Calculations on Sc1 Sn2 (I4_1/amd, No. 141) (cell and coordinates from the r²SCAN meta-GGA) with hybrid DFT (HSE06) yield a specific Sharvin conductance, (001) plane of 0.290 ×10¹⁵ S/m², a specific Sharvin conductance, (100) plane of 0.534 ×10¹⁵ S/m², a specific Sharvin conductance, (110) plane of 0.512 ×10¹⁵ S/m², a specific Sharvin conductance, (101) plane of 0.531 ×10¹⁵ S/m² and a specific Sharvin conductance, (111) plane of 0.511 ×10¹⁵ S/m².

With DFT (r2SCAN), we obtain for B2 ScCu (Pm-3m) (r2SCAN structure) a specific Sharvin conductance, (001) plane of 0.728 ×10¹⁵ S/m², a specific Sharvin conductance, (110) plane of 0.809 ×10¹⁵ S/m² and a specific Sharvin conductance, (111) plane of 0.836 ×10¹⁵ S/m².

With RPBE, we obtain for L12 NbRh3 (remark: not checked against measurements) a specific Sharvin conductance, (001) plane of 0.810 ×10¹⁵ S/m², a specific Sharvin conductance, (110) plane of 0.781 ×10¹⁵ S/m², a specific Sharvin conductance, (111) plane of 0.789 ×10¹⁵ S/m² and a direction-averaged specific Sharvin conductance of 0.795 ×10¹⁵ S/m².

Calculations on La2 Ni2 Zn1 (Immm, No. 71) (relaxed using the r2SCAN functional, a the shortest axis and c the longest) with hybrid DFT (HSE06) yield a specific Sharvin conductance, (001) plane of 0.292 ×10¹⁵ S/m², a specific Sharvin conductance, (100) plane of 0.497 ×10¹⁵ S/m², a specific Sharvin conductance, (010) plane of 0.455 ×10¹⁵ S/m², a specific Sharvin conductance, (110) plane of 0.462 ×10¹⁵ S/m², a specific Sharvin conductance, (101) plane of 0.466 ×10¹⁵ S/m² and a specific Sharvin conductance, (011) plane of 0.422 ×10¹⁵ S/m².

Calculations on La1 Li1 Sn2 (Cmcm, No. 63) (r2SCAN-optimized geometry with lattice parameters c < a < b) with hybrid DFT (HSE06) yield a specific Sharvin conductance, (001) plane of 0.273 ×10¹⁵ S/m², a specific Sharvin conductance, (100) plane of 0.281 ×10¹⁵ S/m², a specific Sharvin conductance, (010) plane of 0.121 ×10¹⁵ S/m², a specific Sharvin conductance, (110) plane of 0.276 ×10¹⁵ S/m², a specific Sharvin conductance, (101) plane of 0.257 ×10¹⁵ S/m² and a specific Sharvin conductance, (011) plane of 0.268 ×10¹⁵ S/m².

Calculations on Rh5 Y1 (P6/mmm, No. 191) with LAK (remark: not checked against measurements; the lattice has imaginary phonons at 295 K in one or more functionals) yield a specific Sharvin conductance, (0001) plane of 1.15 ×10¹⁵ S/m², a specific Sharvin conductance, (10-10) plane of 0.858 ×10¹⁵ S/m², a specific Sharvin conductance, (11-20) plane of 0.895 ×10¹⁵ S/m², a specific Sharvin conductance, (10-11) plane of 1.11 ×10¹⁵ S/m² and a direction-averaged specific Sharvin conductance of 1.03 ×10¹⁵ S/m².

Calculations on buckhornite (Pb2BiAuTe2S3) (geometry optimized at the r²SCAN level, axis convention a < c < b) with DFT (r2SCAN) (remark: without dispersion, so weakly bound layers or chains may lie too far apart) yield a specific Sharvin conductance, (111) plane of 0.104 ×10¹⁵ S/m².

With DFT (r2SCAN), we obtain for Ca1 Ga1 (Cmcm, No. 63) (geometry optimized at the r²SCAN level, axis convention a < c < b) (remark: the lattice has imaginary phonons at 295 K in one or more functionals) a specific Sharvin conductance, (111) plane of 0.478 ×10¹⁵ S/m².

Calculations on D0a Cu3Al (in the setting with a < b) with LAK (remark: not checked against measurements) yield a specific Sharvin conductance, (111) plane of 0.970 ×10¹⁵ S/m² and a direction-averaged specific Sharvin conductance of 0.960 ×10¹⁵ S/m².

With DFT (r2SCAN), we obtain for LiB (P63/mmc) (r2SCAN structure) (remark: the lattice has imaginary phonons at 295 K in one or more functionals) a specific Sharvin conductance, (0001) plane of 0.759 ×10¹⁵ S/m², a specific Sharvin conductance, (10-10) plane of 0.205 ×10¹⁵ S/m², a specific Sharvin conductance, (11-20) plane of 0.209 ×10¹⁵ S/m² and a specific Sharvin conductance, (10-11) plane of 0.573 ×10¹⁵ S/m².

With hybrid DFT (HSE06), we obtain for Cu1 Mg2 (Fddd, No. 70) (a < b < c) (remark: not checked against measurements) a specific Sharvin conductance, (111) plane of 0.568 ×10¹⁵ S/m² and a direction-averaged specific Sharvin conductance of 0.536 ×10¹⁵ S/m².

Calculations on Au3 Sr7 (P6_3mc, No. 186) (cell and coordinates from the r²SCAN meta-GGA) with r²SCAN+SOC yield a specific Sharvin conductance, (0001) plane of 0.180 ×10¹⁵ S/m², a specific Sharvin conductance, (10-10) plane of 0.165 ×10¹⁵ S/m², a specific Sharvin conductance, (11-20) plane of 0.167 ×10¹⁵ S/m² and a specific Sharvin conductance, (10-11) plane of 0.173 ×10¹⁵ S/m².

Calculations on MnP-type PdSn (DFT-r2SCAN optimised structure, b_0 < a_0 < c_0) with DFT (r2SCAN) yield a specific Sharvin conductance, (001) plane of 0.370 ×10¹⁵ S/m², a specific Sharvin conductance, (100) plane of 0.451 ×10¹⁵ S/m², a specific Sharvin conductance, (010) plane of 0.452 ×10¹⁵ S/m², a specific Sharvin conductance, (110) plane of 0.474 ×10¹⁵ S/m², a specific Sharvin conductance, (101) plane of 0.455 ×10¹⁵ S/m² and a specific Sharvin conductance, (011) plane of 0.442 ×10¹⁵ S/m².

Calculations on O1 Zr3 (P6_322, No. 182) (cell and coordinates from the r²SCAN meta-GGA) with DFT (PBEsol) yield a specific Sharvin conductance, (0001) plane of 0.555 ×10¹⁵ S/m², a specific Sharvin conductance, (10-10) plane of 0.271 ×10¹⁵ S/m², a specific Sharvin conductance, (11-20) plane of 0.273 ×10¹⁵ S/m² and a specific Sharvin conductance, (10-11) plane of 0.454 ×10¹⁵ S/m².

Calculations on Au1 In1 Li2 (F-43m, No. 216) with r²SCAN+SOC (remark: not checked against measurements) yield a specific Sharvin conductance, (001) plane of 0.750 ×10¹⁵ S/m², a specific Sharvin conductance, (110) plane of 0.737 ×10¹⁵ S/m², a specific Sharvin conductance, (111) plane of 0.755 ×10¹⁵ S/m² and a direction-averaged specific Sharvin conductance of 0.747 ×10¹⁵ S/m².

With DFT (r2SCAN), we obtain for B1 Ni4 Y1 (P6/mmm, No. 191) (remark: not checked against measurements) a specific Sharvin conductance, (0001) plane of 0.628 ×10¹⁵ S/m², a specific Sharvin conductance, (10-10) plane of 0.332 ×10¹⁵ S/m², a specific Sharvin conductance, (11-20) plane of 0.335 ×10¹⁵ S/m², a specific Sharvin conductance, (10-11) plane of 0.479 ×10¹⁵ S/m² and a direction-averaged specific Sharvin conductance of 0.472 ×10¹⁵ S/m².

With DFT (PBEsol), we obtain for Au1 La1 Sb1 (P6_3/mmc, No. 194) (cell and coordinates from the r²SCAN meta-GGA) (remark: without dispersion, so weakly bound layers or chains may lie too far apart; its Fermi surface is small, so slight doping could change this greatly) a specific Sharvin conductance, (0001) plane of 0.0174 ×10¹⁵ S/m², a specific Sharvin conductance, (10-10) plane of 0.0303 ×10¹⁵ S/m², a specific Sharvin conductance, (11-20) plane of 0.0301 ×10¹⁵ S/m² and a specific Sharvin conductance, (10-11) plane of 0.0300 ×10¹⁵ S/m².

Calculations on B4 Cr1 (Immm, No. 71) (relaxed using the r2SCAN functional, a the shortest axis and c the longest) with DFT (r2SCAN) (remark: the lattice has imaginary phonons at 295 K in one or more functionals) yield a specific Sharvin conductance, (001) plane of 0.216 ×10¹⁵ S/m², a specific Sharvin conductance, (100) plane of 0.107 ×10¹⁵ S/m², a specific Sharvin conductance, (010) plane of 0.256 ×10¹⁵ S/m², a specific Sharvin conductance, (110) plane of 0.162 ×10¹⁵ S/m², a specific Sharvin conductance, (101) plane of 0.146 ×10¹⁵ S/m² and a specific Sharvin conductance, (011) plane of 0.238 ×10¹⁵ S/m².

With LAK, we obtain for Nb1 Rh1 (Pmma, No. 51) (remark: not checked against measurements; the lattice has imaginary phonons at 295 K in one or more functionals) a specific Sharvin conductance, (111) plane of 1.02 ×10¹⁵ S/m² and a direction-averaged specific Sharvin conductance of 0.911 ×10¹⁵ S/m².

Calculations on La1 Rh3 Si2 (Imma, No. 74) (r2SCAN-optimized geometry with lattice parameters c < a < b) with hybrid DFT (HSE06) yield a specific Sharvin conductance, (111) plane of 0.182 ×10¹⁵ S/m².

Calculations on Rh1 Sc1 Si2 (Pnma, No. 62) (DFT-r2SCAN optimised structure, b_0 < a_0 < c_0) with DFT (r2SCAN) yield a specific Sharvin conductance, (001) plane of 0.0936 ×10¹⁵ S/m², a specific Sharvin conductance, (100) plane of 0.184 ×10¹⁵ S/m², a specific Sharvin conductance, (010) plane of 0.269 ×10¹⁵ S/m², a specific Sharvin conductance, (110) plane of 0.255 ×10¹⁵ S/m², a specific Sharvin conductance, (101) plane of 0.165 ×10¹⁵ S/m² and a specific Sharvin conductance, (011) plane of 0.250 ×10¹⁵ S/m².

With r²SCAN+SOC, we obtain for B2 C1 Lu1 Ni2 (I4/mmm, No. 139) (cell and coordinates from the r²SCAN meta-GGA) a specific Sharvin conductance, (001) plane of 0.687 ×10¹⁵ S/m², a specific Sharvin conductance, (100) plane of 0.727 ×10¹⁵ S/m², a specific Sharvin conductance, (110) plane of 0.793 ×10¹⁵ S/m², a specific Sharvin conductance, (101) plane of 0.737 ×10¹⁵ S/m² and a specific Sharvin conductance, (111) plane of 0.786 ×10¹⁵ S/m².

Calculations on C14 SrMg2 (P6_3/mmc, No. 194) (cell and coordinates from the r²SCAN meta-GGA) with DFT (PBEsol) yield a specific Sharvin conductance, (0001) plane of 0.327 ×10¹⁵ S/m², a specific Sharvin conductance, (10-10) plane of 0.383 ×10¹⁵ S/m², a specific Sharvin conductance, (11-20) plane of 0.397 ×10¹⁵ S/m² and a specific Sharvin conductance, (10-11) plane of 0.387 ×10¹⁵ S/m².

Calculations on La3Pd5Si (Imma) (r2SCAN structure, axes a < c < b) with DFT (PBEsol) yield a specific Sharvin conductance, (001) plane of 0.257 ×10¹⁵ S/m², a specific Sharvin conductance, (100) plane of 0.293 ×10¹⁵ S/m², a specific Sharvin conductance, (010) plane of 0.247 ×10¹⁵ S/m², a specific Sharvin conductance, (110) plane of 0.283 ×10¹⁵ S/m², a specific Sharvin conductance, (101) plane of 0.288 ×10¹⁵ S/m² and a specific Sharvin conductance, (011) plane of 0.262 ×10¹⁵ S/m².

With DFT (r2SCAN), we obtain for Ru3 Sn7 (Im-3m, No. 229) (cell and coordinates from the r²SCAN meta-GGA) a specific Sharvin conductance, (001) plane of 0.294 ×10¹⁵ S/m², a specific Sharvin conductance, (110) plane of 0.289 ×10¹⁵ S/m² and a specific Sharvin conductance, (111) plane of 0.291 ×10¹⁵ S/m².

With DFT (r2SCAN), we obtain for CrB-type YSi (Cmcm, No. 63) (remark: not checked against measurements) a specific Sharvin conductance, (001) plane of 0.693 ×10¹⁵ S/m², a specific Sharvin conductance, (100) plane of 0.189 ×10¹⁵ S/m², a specific Sharvin conductance, (010) plane of 0.282 ×10¹⁵ S/m², a specific Sharvin conductance, (110) plane of 0.208 ×10¹⁵ S/m², a specific Sharvin conductance, (101) plane of 0.534 ×10¹⁵ S/m² and a specific Sharvin conductance, (011) plane of 0.656 ×10¹⁵ S/m².

With r²SCAN+SOC, we obtain for Ge1 Ir1 (Pnma, No. 62) (DFT-r2SCAN optimised structure, b_0 < a_0 < c_0) a specific Sharvin conductance, (001) plane of 0.593 ×10¹⁵ S/m², a specific Sharvin conductance, (100) plane of 0.476 ×10¹⁵ S/m², a specific Sharvin conductance, (010) plane of 0.768 ×10¹⁵ S/m², a specific Sharvin conductance, (110) plane of 0.719 ×10¹⁵ S/m², a specific Sharvin conductance, (101) plane of 0.507 ×10¹⁵ S/m² and a specific Sharvin conductance, (011) plane of 0.759 ×10¹⁵ S/m².

Calculations on Ag4 Lu1 (I4/m, No. 87) (cell and coordinates from the r²SCAN meta-GGA) with LAK yield a specific Sharvin conductance, (001) plane of 0.467 ×10¹⁵ S/m², a specific Sharvin conductance, (100) plane of 0.442 ×10¹⁵ S/m², a specific Sharvin conductance, (110) plane of 0.465 ×10¹⁵ S/m², a specific Sharvin conductance, (101) plane of 0.491 ×10¹⁵ S/m² and a specific Sharvin conductance, (111) plane of 0.502 ×10¹⁵ S/m².

With r²SCAN+SOC, we obtain for B19 MoIr (remark: not checked against measurements) a specific Sharvin conductance, (111) plane of 1.07 ×10¹⁵ S/m² and a direction-averaged specific Sharvin conductance of 1.02 ×10¹⁵ S/m².

Calculations on B2 RhAl (Pm-3m, No. 221) with RPBE (remark: not checked against measurements) yield a specific Sharvin conductance, (001) plane of 0.478 ×10¹⁵ S/m², a specific Sharvin conductance, (110) plane of 0.420 ×10¹⁵ S/m², a specific Sharvin conductance, (111) plane of 0.427 ×10¹⁵ S/m² and a direction-averaged specific Sharvin conductance of 0.440 ×10¹⁵ S/m².

With DFT (r2SCAN), we obtain for SrIrIn2 (Cmcm) (r2SCAN structure, axes a < c < b) a specific Sharvin conductance, (111) plane of 0.483 ×10¹⁵ S/m².

Calculations on Al5 Ni2 Zr1 (I4/mmm, No. 139) with LAK (remark: not checked against measurements) yield a specific Sharvin conductance, (001) plane of 0.289 ×10¹⁵ S/m², a specific Sharvin conductance, (100) plane of 0.513 ×10¹⁵ S/m², a specific Sharvin conductance, (110) plane of 0.516 ×10¹⁵ S/m², a specific Sharvin conductance, (101) plane of 0.499 ×10¹⁵ S/m², a specific Sharvin conductance, (111) plane of 0.509 ×10¹⁵ S/m² and a direction-averaged specific Sharvin conductance of 0.444 ×10¹⁵ S/m².